Within r2SCAN, hexagonal BiIn2 (space group P63/mmc, no. 194) is found to have a density of states within about 0.2 eV of the Fermi level of 0.376 states/eV per atom.